{"formula": "ordered NiGe0.5Si0.5", "sg": "No. 11", "xc": "DFT (LDA)", "formation energy [eV per atom]": -0.50}
{"formula": "YCo2Ni2B", "sg": "No. 21", "xc": "TPSS", "remark": "doubtful: it includes the strain energy of another functional's geometry", "formation energy [eV per atom]": -0.36}